{"formula": "trigonal SbAuNiSn", "sg": "P3m1", "xc": "SCAN+rVV10", "N(E) within ~0.2 eV of E_F [states/eV per atom]": 0.388, "mean Fermi speed [10⁵ m/s]": 7.659}
{"formula": "cubic Ir7Sn", "sg": "Fm-3m", "xc": "DFT-LDA", "N(E) within ~0.2 eV of E_F [states/eV per atom]": 0.804}